Computed values

the aqueous cleavage of the Si-N bond of Si(NH2)F2-NHSiH3 (a cluster model of silicon nitride) by HF with H3O⁺ (3 further explicit waters, etchant at 1 mol/L, its parts already together, associative path) was studied in LC-ωPBE-D3(BJ)/SMD//B3LYP-D4 (remark: this method missed its lab check), where its G(INT3, adduct) − G(separated reactants) at 25 °C equals -50.0 kJ/mol, its Gibbs energy of the fourth transition state relative to the separated reactants (Si-F forms and 2 H transfers, 25 °C) equals -25.0 kJ/mol, its Gibbs free energy of the fourth intermediate (adduct) relative to the separated reactants at 25 °C equals -95.9 kJ/mol, its Gibbs free energy of the fifth transition state (Si–N bond cleavage) relative to the separated reactants at 25 °C equals -49.2 kJ/mol and its Gibbs free energy change from the separated reactants to the product complex at 25 °C equals -105.7 kJ/mol.

Within LC-ωPBE-D3(BJ)/SMD//B3LYP-D4, the scission of the Si-N bond of SiF3-NHSiH3 (a Si3N4 model cluster) by H2PO4⁻ in aqueous solution (3 additional explicit water molecules, 1 M etchant, associative mechanism) (remark: this method missed its lab check) is found to have a G(INT3, adduct) − G(separated reactants) at 25 °C of -54.9 kJ/mol, a fourth transition-state free energy with respect to infinitely separated reactants (silicon–nitrogen bond cleavage, 25 °C) of -13.6 kJ/mol and a Gibbs free energy change from the separated reactants to the product complex at 25 °C of -54.7 kJ/mol.

Within LC-ωPBE-D3(BJ)/SMD//B3LYP-D4, H2PO4⁻ attack on a Zr(OH)3-OZr(OH)3 cluster representing ZrO2 with Zr–O bond rupture in aqueous medium (pathway with the entering group first bound to the metal, at 1 M etchant with 3 more explicit waters) (remark: this method missed its lab check; includes the metal's uptake of water; the metal may hold too few waters; forms with a further bridge, which can be much lower, were left out) is found to have a ΔG(separated reactants → Int3, 25 °C) with the bond unbroken and a new metal-bound group other than H₂O of -130.3 kJ/mol, a fourth transition-state free energy with respect to infinitely separated reactants (zirconium–oxygen bond cleavage, 25 °C) of -78.1 kJ/mol and a Gibbs free energy change from the separated reactants to the product complex at 25 °C of -83.1 kJ/mol.

the aqueous cleavage of the Si-O bond of SiF3-OSi(OH)3 (a cluster model of SiO2) by water (helped by NH4⁺) (3 additional explicit water molecules, 1 M etchant, associative mechanism) was studied in PBE0-D3(BJ)/SMD//B3LYP-D4 (remark: this method missed its lab check), where its G(INT3, adduct) − G(separated reactants) at 25 °C equals 29.5 kJ/mol, its fourth transition-state free energy with respect to infinitely separated reactants (silicon–oxygen bond cleavage, 25 °C) equals 41.7 kJ/mol and its Gibbs free energy change from the separated reactants to the product complex at 25 °C equals 26.2 kJ/mol.

Within PBE0-D3(BJ)/SMD//B3LYP-D4, the aqueous cleavage of the Si-O bond of Si(OH)2-O in the ring Si(OH)2O(SiH2O)4 (a cluster model of SiO2) by HF with H3O⁺ (1 M pre-complexed etchant, +3 explicit H2O, associative route) (remark: this method missed its lab check) is found to have a G(INT3, adduct) − G(separated reactants) at 25 °C of 41.4 kJ/mol, a fourth transition-state free energy with respect to infinitely separated reactants (silicon–oxygen bond cleavage, 25 °C) of 52.6 kJ/mol and a Gibbs free energy change from the separated reactants to the product complex at 25 °C of 7.5 kJ/mol.

the aqueous cleavage of the Sn-O bond of Sn(CH3)(OH)2-OSn(OH)2CH3 (a cluster model of a tin-oxo resist) by HF2⁻ with NH4⁺ (explicit solvation by 3 extra waters, 1 molar etchant in preassociated form, bond from metal to entering group formed first) was studied in r2SCAN-D4/SMD//B3LYP-D4 (remark: this method missed its lab check; includes the metal's uptake of water; the metal may hold too few waters; forms with a further bridge, which can be much lower, were left out), where its ΔG(separated reactants → Int3, 25 °C) with the bond unbroken and a new metal-bound group other than H₂O equals -55.9 kJ/mol, its fourth transition-state free energy with respect to infinitely separated reactants (tin–oxygen bond cleavage, 25 °C) equals -32.1 kJ/mol and its Gibbs free energy change from the separated reactants to the product complex at 25 °C equals -45.1 kJ/mol.

Within ωB97M-V/SMD//B3LYP-D4, the cleavage of the Ge–O bond by HCl in water for the Ge(OH)F2-OGe(OH)3 cluster model of GeO2 (1 M pre-complexed etchant, +3 explicit H2O, associative route) (remark: this method missed its lab check) is found to have a G(INT3, adduct) − G(separated reactants) at 25 °C of -6.2 kJ/mol, a fourth transition-state free energy with respect to infinitely separated reactants (germanium–oxygen bond cleavage, 25 °C) of 7.4 kJ/mol and a Gibbs free energy change from the separated reactants to the product complex at 25 °C of -4.8 kJ/mol.

the aqueous cleavage of the Si-N bond of Si(NH2)2F-NHSiH3 (a cluster model of silicon nitride) by H3PO4 (2 further explicit waters, etchant at 1 mol/L, associative path) was studied in ωB97M-V/C-PCM//B3LYP-D4 (remark: this method missed its lab check), where its G(INT3, adduct) − G(separated reactants) at 25 °C equals -55.1 kJ/mol, its Gibbs free energy of the fourth intermediate (adduct) relative to the separated reactants at 25 °C equals -57.1 kJ/mol, its Gibbs free energy of the fifth intermediate (adduct) relative to the separated reactants at 25 °C equals -72.9 kJ/mol, its ΔG‡ of the Si-N bond-breaking transition state TS6 with respect to the separated reactants at 25 °C equals -63.3 kJ/mol and its Gibbs free energy change from the separated reactants to the product complex at 25 °C equals -79.8 kJ/mol.

Within LC-ωPBE-D3(BJ)/SMD//B3LYP-D4, the cleavage of the Ge–O bond by NH3 in water for the Ge(OH)3-OGe(OH)3 cluster model of GeO2 (3 additional explicit water molecules, 1 M etchant, associative mechanism) (remark: this method missed its lab check) is found to have a G(INT3, adduct) − G(separated reactants) at 25 °C of 40.6 kJ/mol, a fourth transition-state free energy with respect to infinitely separated reactants (germanium–oxygen bond cleavage, 25 °C) of 42.4 kJ/mol and a Gibbs free energy change from the separated reactants to the product complex at 25 °C of 12.1 kJ/mol.

Within LC-ωPBE-D3(BJ)/SMD//B3LYP-D4, the aqueous cleavage of the Ge-Sn bond of GeF3-SnH3 (a cluster model of GeSn) by HF2⁻ (3 further explicit waters, etchant at 1 mol/L, associative path) (remark: this method missed its lab check) is found to have a Gibbs free energy of intermediate 3 (bond cleaved, new group on the central atom) relative to the separated reactants at 25 °C of 125.5 kJ/mol, a relative Gibbs energy of TS4 (hydrogen transfer, 25 °C, separated reactants taken as zero) of 124.2 kJ/mol and a Gibbs free energy change from the separated reactants to the product complex at 25 °C of -23.3 kJ/mol.

F⁻-induced Si-O bond rupture with NH4⁺ present in the Si(OSiH3)2F-OSiH3 cluster model of SiO2 in aqueous media (1 M pre-complexed etchant, +3 explicit H2O, associative route) was studied in PBE0-D3(BJ)/SMD//B3LYP-D4 (remark: this method missed its lab check), where its G(INT3, adduct) − G(separated reactants) at 25 °C equals 64.1 kJ/mol, its Gibbs free energy of the fourth intermediate (adduct) relative to the separated reactants at 25 °C equals 62.1 kJ/mol, its fourth transition-state free energy with respect to infinitely separated reactants (silicon–oxygen bond cleavage, 25 °C) equals 69.3 kJ/mol and its Gibbs free energy change from the separated reactants to the product complex at 25 °C equals 23.5 kJ/mol.

Within ωB97M-V/C-PCM//B3LYP-D4, the aqueous cleavage of the Si-N bond of Si(OH)3-N(SiH3)2 (a cluster model of silicon nitride) by HF with H3PO4 (3 further explicit waters, etchant at 1 mol/L, its parts already together, associative path) (remark: this method missed its lab check) is found to have a G(INT3, adduct) − G(separated reactants) at 25 °C of 40.7 kJ/mol, a relative Gibbs energy of TS4 (hydrogen transfer, 25 °C, separated reactants taken as zero) of 47.5 kJ/mol, a Gibbs free energy of the fourth intermediate (adduct) relative to the separated reactants at 25 °C of 10.6 kJ/mol, a Gibbs free energy of the fifth transition state (Si–N bond cleavage) relative to the separated reactants at 25 °C of 11.1 kJ/mol and a Gibbs free energy change from the separated reactants to the product complex at 25 °C of -26.5 kJ/mol.

Within PBE0-D3(BJ)/SMD//B3LYP-D4, the H3O⁺-assisted cleavage of the Si–N bond of Si(NH2)3-NH2 (a Si3N4 model cluster) by HF in water (1 M pre-complexed etchant, +3 explicit H2O, associative route) (remark: this method missed its lab check) is found to have a G(INT3, adduct) − G(separated reactants) at 25 °C of -118.4 kJ/mol, a Gibbs free energy of the fourth intermediate (adduct) relative to the separated reactants at 25 °C of -111.1 kJ/mol, a free energy of the fourth transition state (forming the Si–F bond) with respect to the isolated reactants at 25 °C of -80.2 kJ/mol, a Gibbs free energy of the fifth intermediate (adduct) relative to the separated reactants at 25 °C of -155.9 kJ/mol, a ΔG(INT6) vs. separated reactants (adduct, 25 °C) of -157.2 kJ/mol and a Gibbs free energy of the fifth transition state (Si–N bond cleavage) relative to the separated reactants at 25 °C of -127.0 kJ/mol.

Within ωB97M-V/C-PCM//B3LYP-D4, the cleavage of the Si–O bond by NH3 in water for the Si(OH)2F-OSi(OH)3 cluster model of SiO2 (3 additional explicit water molecules, 1 M etchant, associative mechanism) (remark: this method missed its lab check) is found to have a G(INT3, adduct) − G(separated reactants) at 25 °C of 74.1 kJ/mol, a fourth transition-state free energy with respect to infinitely separated reactants (silicon–oxygen bond cleavage, 25 °C) of 81.3 kJ/mol and a Gibbs free energy change from the separated reactants to the product complex at 25 °C of 28.9 kJ/mol.

the aqueous-phase water attack that breaks the Si-O bond of the Si oxynitride model cluster SiF3-OSi(NH2)3 (model with 3 extra explicit waters, reacting associatively in pure water) was studied in r2SCAN-D4/SMD//B3LYP-D4 (remark: this method missed its lab check), where its G(INT3, adduct) − G(separated reactants) at 25 °C equals 13.7 kJ/mol, its fourth transition-state free energy with respect to infinitely separated reactants (silicon–oxygen bond cleavage, 25 °C) equals 16.6 kJ/mol and its Gibbs free energy change from the separated reactants to the product complex at 25 °C equals -33.6 kJ/mol.

the H2SO4-aided reaction of SiF3-N(SiH3)2 (SiN cluster model) with liquid water to break the Si-N bond (1 M pre-complexed etchant, +3 explicit H2O, associative route) was studied in r2SCAN-D4/SMD//B3LYP-D4 (remark: this method missed its lab check), where its G(INT3, adduct) − G(separated reactants) at 25 °C equals -3.7 kJ/mol, its Gibbs energy of the fourth transition state relative to the separated reactants (Si-O breaks and 2 H transfers, 25 °C) equals 37.7 kJ/mol, its Gibbs free energy of the fourth intermediate (adduct) relative to the separated reactants at 25 °C equals 11.5 kJ/mol, its Gibbs free energy of the fifth transition state (Si–N bond cleavage) relative to the separated reactants at 25 °C equals 19.5 kJ/mol and its Gibbs free energy change from the separated reactants to the product complex at 25 °C equals -19.2 kJ/mol.

Within PBE0-D3(BJ)/SMD//B3LYP-D4, the aqueous cleavage of the Si-N bond of Si(NHSiH3)3-NH2 (a cluster model of silicon nitride) by HO2⁻ (keeping its O-O bond) (3 additional explicit water molecules, 1 M etchant, associative mechanism) (remark: this method missed its lab check) is found to have a G(INT3, adduct) − G(separated reactants) at 25 °C of 33.2 kJ/mol, a fourth transition-state free energy with respect to infinitely separated reactants (silicon–nitrogen bond cleavage, 25 °C) of 43.2 kJ/mol and a Gibbs free energy change from the separated reactants to the product complex at 25 °C of -21.3 kJ/mol.

the SiF3-N(SiH3)2 + HCl reaction in water (Si–N bond breaking, silicon nitride cluster model) (1 M pre-complexed etchant, +3 explicit H2O, associative route) was studied in ωB97M-V/SMD//B3LYP-D4 (remark: this method missed its lab check), where its G(INT3, adduct) − G(separated reactants) at 25 °C equals 14.8 kJ/mol, its Gibbs energy of the fourth transition state relative to the separated reactants (Si-Cl forms and H transfer, 25 °C) equals 49.0 kJ/mol, its Gibbs free energy of the fourth intermediate (adduct) relative to the separated reactants at 25 °C equals 33.0 kJ/mol, its Gibbs free energy of the fifth transition state (Si–N bond cleavage) relative to the separated reactants at 25 °C equals 42.5 kJ/mol and its Gibbs free energy change from the separated reactants to the product complex at 25 °C equals 4.5 kJ/mol.

Si-O bond breaking by HF + H3O⁺ (aqueous, SiO_xN_y cluster model Si(NHSiH3)2(OH)-OSiH3) (1 M pre-complexed etchant, +3 explicit H2O, associative route) was studied in r2SCAN-D4/SMD//B3LYP-D4 (remark: this method missed its lab check), where its G(INT3, adduct) − G(separated reactants) at 25 °C equals -30.9 kJ/mol, its Gibbs free energy of the fourth intermediate (adduct) relative to the separated reactants at 25 °C equals -4.7 kJ/mol, its Gibbs free energy of the fifth transition state (Si–O bond cleavage) relative to the separated reactants at 25 °C equals 7.9 kJ/mol and its Gibbs free energy change from the separated reactants to the product complex at 25 °C equals -17.7 kJ/mol.

H3PO4-facilitated water attack on cluster-modeled SiCN (Si(NH2)3-N(CH3)2) with Si-N bond rupture in an aqueous medium (3 additional explicit water molecules, 1 M etchant, associative mechanism) was studied in ωB97M-V/SMD//B3LYP-D4 (remark: this method missed its lab check), where its G(INT3, adduct) − G(separated reactants) at 25 °C equals -98.4 kJ/mol, its fourth transition-state free energy with respect to infinitely separated reactants (silicon–oxygen bond cleavage, 25 °C) equals -44.2 kJ/mol, its Gibbs free energy of the fourth intermediate (adduct) relative to the separated reactants at 25 °C equals -85.6 kJ/mol, its Gibbs energy change from the isolated reactants to the fifth transition state (H transfer) at 25 °C equals -74.5 kJ/mol, its Gibbs free energy of the fifth intermediate (adduct) relative to the separated reactants at 25 °C equals -85.6 kJ/mol and its ΔG‡ of the Si-N bond-breaking transition state TS6 with respect to the separated reactants at 25 °C equals -53.1 kJ/mol.

Within PBE0-D3(BJ)/SMD//B3LYP-D4, the Si(NH2)2F-NH2 + H3PO4 reaction in water (Si–N bond breaking, silicon nitride cluster model) (3 additional explicit water molecules, 1 M etchant, associative mechanism) (remark: this method missed its lab check) is found to have a G(INT3, adduct) − G(separated reactants) at 25 °C of -54.5 kJ/mol, a Gibbs free energy of the fourth intermediate (adduct) relative to the separated reactants at 25 °C of -80.9 kJ/mol, a ΔG(TS5) vs. separated reactants (3 H transfers, 25 °C) of -78.9 kJ/mol, a Gibbs free energy of the fifth intermediate (adduct) relative to the separated reactants at 25 °C of -123.0 kJ/mol, a ΔG‡ of the Si-N bond-breaking transition state TS6 with respect to the separated reactants at 25 °C of -77.2 kJ/mol and a Gibbs free energy change from the separated reactants to the product complex at 25 °C of -119.5 kJ/mol.

Within r2SCAN-D4/SMD//B3LYP-D4, the breaking of the Ge-Sn bond in a cluster model of GeSn, Ge(OH)3-SnH3, on reaction with F⁻ in the aqueous phase (3 additional explicit water molecules, 1 M etchant, associative mechanism) (remark: this method missed its lab check) is found to have a Gibbs free energy of intermediate 3 (bond cleaved, new group on the central atom) relative to the separated reactants at 25 °C of 67.1 kJ/mol, a relative Gibbs energy of TS4 (hydrogen transfer, 25 °C, separated reactants taken as zero) of 86.2 kJ/mol and a Gibbs free energy change from the separated reactants to the product complex at 25 °C of 26.9 kJ/mol.

Within ωB97M-V/SMD//B3LYP-D4, aqueous-phase Si–N bond scission by HF + H3O⁺ in the SiCN model cluster Si(NH2)3-NHCH3 (1 M pre-complexed etchant, +3 explicit H2O, associative route) (remark: this method missed its lab check) is found to have a G(INT3, adduct) − G(separated reactants) at 25 °C of -126.2 kJ/mol, a free energy of the fourth transition state (forming the Si–F bond) with respect to the isolated reactants at 25 °C of -90.1 kJ/mol, a Gibbs free energy of the fourth intermediate (adduct) relative to the separated reactants at 25 °C of -166.1 kJ/mol, a Gibbs free energy of the fifth transition state (Si–N bond cleavage) relative to the separated reactants at 25 °C of -125.8 kJ/mol and a Gibbs free energy change from the separated reactants to the product complex at 25 °C of -216.3 kJ/mol.

Within LC-ωPBE-D3(BJ)/SMD//B3LYP-D4, Si(SiH3)(OH)2-SiH3 + H2O (aqueous Si–Si cleavage assisted by H2NCH2CH2NH2, Si cluster model) (3 additional explicit water molecules, 1 M etchant, associative mechanism) (remark: this method missed its lab check) is found to have a Gibbs free energy of intermediate 3 (bond cleaved, new group on the central atom) relative to the separated reactants at 25 °C of 8.2 kJ/mol, a relative Gibbs energy of TS4 (hydrogen transfer, 25 °C, separated reactants taken as zero) of 17.5 kJ/mol and a Gibbs free energy change from the separated reactants to the product complex at 25 °C of -102.4 kJ/mol.